At the ωB97X-D3(BJ) level, the TS of the protolysis SnClI(g) + HI(g) → SnI2(g) + HCl(g) (along the singlet reaction coordinate) shows an absolute frequency of the imaginary mode of 391 cm^-1 and an overall charge on the first reactant's atoms by Hirshfeld (stockholder) partitioning of -0.06 e.

According to ωB97X-D3(BJ), the TS of the protolysis MoOCl4(g) + CH3CH2OH(g) → MoO(CH3CH2O)Cl3(g) + HCl(g) (along the singlet reaction coordinate) has an absolute frequency of the imaginary mode of 858 cm^-1 and an overall charge on the first reactant's atoms by Hirshfeld (stockholder) partitioning of -0.09 e.